r2SCAN+rVV10 run on bare buckled-dimer Ge(100), p(2×2) cell, following iodine adsorption to 12.5 × 10¹⁴ cm⁻², 1.28 nm² cell (remark: a lower structure may exist; a rebuilt layer, which a real surface needn't reach; this method missed its lab check on level shifts) finished: shift of the vacuum level from the unmodified surface (against the potential deep in the slab) = 0.96 eV
HSE06 on r2SCAN geometries run on non-crystalline In–Ga–Zn oxide with [In]:[Ga]:[Zn] = 2:1:2, Ga atom (neighbours O at 1.84, 1.85 and 1.86 Å; H at 1.62 Å; nearest metal Zn at 2.95 Å; 1.62 Å from the defect) at an O vacancy holding one H (charge +1; as H on metal; the missing O was bonded to 1 In, 1 Ga and 1 Zn; nearest metals Ga at 1.9 Å, Zn at 2.2 Å, Zn at 2.7 Å, In at 3.0 Å and Ga at 3.7 Å) (remark: such values missed their lab check; a learned potential made the glass) finished: quadrupole coupling C_Q of ⁷¹Ga = -11.0 MHz, field-gradient asymmetry η = 0.60
rev-vdW-DF2 run on SiH4 adsorbed on Si-terminated Mo3Si(110) precovered with 17.7 Si per nm², 1.35 nm² cell (remark: the search may have missed a lower arrangement of the layer) finished: longest Si-H bond length within the adsorbate = 1.50 Å
hybrid DFT (HSE06) run on c-In2O3, N_O-V_O associate, net spin 0 μB at charge +3 and 1 μB at charge +2, in a metastable form at charge +2 (remark: one charge is never the lowest (negative U); the pair isn't bound at some charges; depends on the cell's size; such energies were too low in their lab check) finished: vertical photoionization energy (electron release from charge +2) = 0.55 eV
LAK on r2SCAN geometries run on amorphous GaZnO_x (Ga/Zn = 5/1), O atom (bonded to 3 Ga at 1.82 to 1.92 Å) (the higher in coupling of 2 such), defect-free, quenched sample 4 (remark: such values missed their lab check; a learned potential made the glass) finished: quadrupole coupling C_Q of ¹⁷O = 5.37 MHz
DFT (r2SCAN) run on SiC (space group F-43m), N_C at the perfect screw dislocation, Burgers vector 1/2⟨110⟩, line along ⟨110⟩, core structure: glide set, reconstructed with a double period, one defect per 12.3 Å of line finished: distance from N to its nearest atom (in the bulk, charge +1) = 1.91 Å, Löwdin charge of N (in the bulk, charge +1) = -0.86 e
transition-state theory on RPBE run on single Mg adatom at a type-A step edge (square microfacet) of Ni(111) (remark: the same calculation in r2SCAN+rVV10 missed its lab check on barriers; only a scale, as the barrier is under 3 kT) finished: rate per path of hopping along the step's foot (400 °C) = 2.4e+11 s⁻¹
r2SCAN+rVV10 on r2SCAN geometries run on additional germanium atom in the amorphous Zr2Al2O7 matrix, charge +1, Fermi level at mid-gap, mean over cells' lowest sites (remark: not checked against measurements; a learned potential made the glass; charge or spin leaves the guest in some cells) finished: solution energy (against bulk Ge) = 2.12 eV, solution energy (against a free Ge atom) = -1.93 eV
hybrid DFT (HSE06) run on a Si vacancy with added 2 H near the interface of HfO2 on Si(001), 3.1 Å into the Si from interface 1, the upper (001) face of Si against HfO2 (remark: one site in one model) finished: net spin moment (charge state -2) = 0.00 μB
rev-vdW-DF2 run on the reaction SiH3N(CH3)2* → SiH2N(CH3)2* + H* on Si-terminated NbSi2(10-12) precovered with 13.7 Si per nm², 1.53 nm² cell (remark: the layer has a lower arrangement that the search missed; the barrier may be too high, as the path starts above the reactants' lowest state) finished: Si-H distance in the transition state (breaking bond) = 1.71 Å, magnitude of the transition state's imaginary frequency (rigid slab) = 119 cm-1, net Bader charge on the adsorbate in the transition state = -0.15 e, zero-point correction to the forward barrier = -0.09 eV
DFT (r2SCAN) run on O at the Σ5 (310)[001] symmetric tilt grain boundary in bcc W, one solute atom per 0.79 nm² (remark: this method missed its lab check) finished: segregation energy from an interstitial site in bulk W (negative if bound) (most stable site) = -2.74 eV
DFT (r2SCAN) run on non-crystalline In–Ga–Zn oxide with [In]:[Ga]:[Zn] = 1:1:2, O atom (bonded to 1 In, 1 Ga and 1 Zn; 2.99 Å from the defect) at an O vacancy holding two H (charge +2; as one H on metal and a hydroxyl; the missing O was bonded to 1 In, 1 Ga and 2 Zn; nearest metals Zn at 2.0 Å, Zn at 2.0 Å, In at 2.2 Å, Ga at 2.4 Å and Zn at 3.4 Å) (remark: not checked against measurements; a learned potential made the glass; without the cell's charged background, about 0.2 eV higher per unit of positive charge; with the core hole its sign may differ) finished: initial-state O 1s binding-energy shift (relative to its element's mean in the defect-free film) = 0.38 eV, initial-state O 1s binding-energy shift (relative to the same atom without the defect) = 0.23 eV
harmonic transition-state theory on r2SCAN+rVV10//rev-vdW-DF2 run on RhCl3* scission to RhCl2* + Cl* on Si-terminated RhSi (011) (MnP structure type, axis convention b < a < c) precovered by 20.2 Rh nm⁻², 1.58 nm² cell (remark: the same calculation in rev-vdW-DF2 missed its lab check on clean surfaces' barriers; the saddle is mainly another motion than the bond's breaking; may be too fast, as any rise to the separated fragments isn't counted) finished: log10 of the reaction probability per collision from the gas (300 °C) = 0.0
r2SCAN+rVV10 on rev-vdW-DF2 geometries run on bare Al(111) surface, ordered monolayer of the carboxylic acid C7H6O2 (R-COOH → RCOO* + ½ H2, R = phenyl) (remark: not checked against measurements; a thicker slab binds a little more weakly; a small difference, which magnifies errors) finished: reaction energy per added molecule (on going from 3.63 to 4.15 per nm², negative if favourable) = -2.5 eV, reaction energy per added molecule (on going from 4.15 to 4.84 per nm², negative if favourable) = -2.4 eV
DFT (r2SCAN) run on HfZrO4 (space group Pc), Ga on Hf's site next to N on O's site, polar orthorhombic phase, Hf and Zr in alternate (001) planes, charge +1, at a 3-fold site of O, C1 symmetry, local vibrational mode: the only one, mainly a stretch of O-N finished: share of the mode's kinetic energy (on the defect's N) = 0.50, share of the mode's kinetic energy (on an O 1.39 Å from the defect's N) = 0.49
ωB97M-V//ωB97X-D3(BJ) run on gas-phase reaction TeCl(NiPr2)⁻ → TeCl⁻ + NiPr2 (remark: not checked against measurements) finished: dissociation energy at 0 K = 1.14 eV